Crystal & Space group & Theory & ΔH$_f$ [eV atom⁻¹] & experiment \\
\hline
KLi$_4$Sb$_4$ & Immm & GGA-PBEsol & -0.4 & - \\
Sr$_2$Pd & Pa-3 & r²SCAN & -0.4 & - \\
spinel ZnSc$_2$S$_4$ & - & r2SCAN+rVV10 & -1.9 & - \\
TlInS2 & I4/mcm & HSE06+D3 & -0.6 & - \\
NaLi$_3$S$_2$ & P2$_1$/m & r2SCAN+rVV10 & -1.4 & - \\
PdTe & R-3m & r2SCAN+rVV10 & -0.3 & PdTe (kotulskite, P63/mmc): formation enthalpy -37.7 kJ/mol (298.15 K) \\
Y2GaSbO7 & Imma & r²SCAN & -2.8 & - \\
Sr$_2$CaSi$_3$P$_6$ & I-42d & r2SCAN+rVV10 & -0.8 & - \\
YZrS$_2$ & R-3m & r²SCAN & -1.9 & - \\
Rb$_2$Na$_2$BaP$_2$ & R-3m & r2SCAN+rVV10 & -0.6 & - \\
brannerite-type ZnV$_2$O$_6$ & - & GGA-PBEsol & -2.2 & - \\
Rb$_2$KGe$_3$Cl$_9$ & P2$_1$/m & r2SCAN+rVV10 & -1.6 & - \\
ThNbB$_4$ & P6/mmm & GGA-PBEsol & -0.7 & - \\
ScTiN$_2$ & P4/nmm & r²SCAN & -2.0 & - \\
KNO$_3$ & C2/m & r²SCAN & -1.0 & KNO3 (rhomb): formation enthalpy -494.5 kJ/mol (298 K) \\
Ba$_2$Ca$_2$TlBi & P4mm & r²SCAN & -0.7 & - \\
Li2TbN2 & I4/mmm & r²SCAN & -0.7 & - \\
PbMgZn$_2$Te$_4$ & R3m & r²SCAN & -0.6 & - \\
LiScHf2N4 & I-4m2 & GGA-PBEsol & -1.7 & - \\
KCu$_2$NbS$_4$ & P2 & r2SCAN+rVV10 & -1.0 & - \\
GeAs2Te4 & R-3m & optB86b-vdW & 0.0 & - \\
Sc3BCl3 & Pm-3m & r²SCAN & -1.6 & - \\
CsHTe·H2O & P1 & r²SCAN & -0.8 & - \\
CdReCO$_6$ & P-1 & r²SCAN & -1.5 & - \\
CsBa$_2$GeS$_4$Cl & P2$_1$/c & r2SCAN+rVV10 & -1.9 & - \\
LiGeBr$_3$ & R-3 & GGA-PBE & -0.9 & - \\
CaPd$_2$Ge$_2$ & I4/mmm & GGA-PBEsol & -0.7 & - \\
Li2NiSi2 & I41/amd & r²SCAN & -0.3 & - \\
CaBiS2Cl & C2/m & r2SCAN+rVV10 & -1.5 & - \\
YNi2ScO6 & R3 & HSE & -2.3 & - \\
LaNi4Al & P-6m2 & r²SCAN & -0.4 & LaNi4Al (P6/mmm): formation enthalpy -246.8 kJ/mol (298 K) \\
ZrNi$_3$ & P6$_3$/mmc & r²SCAN & -0.4 & - \\